Calculated properties

O-deficient site (V_O) with 2 H added, close to the a-Al2O3/a-SiO2 interface, a-Al2O3 side of interface 1, d = 5.2 Å
functional: r2SCAN
remark: one site in one model; a metastable level in HSE06; the glass itself may hold the carrier; the passivant doesn't stay bonded at the defect; the same calculation in HSE06 missed its lab check
E_t − E_v (+1/0), a-Al2O3: 0.85 eV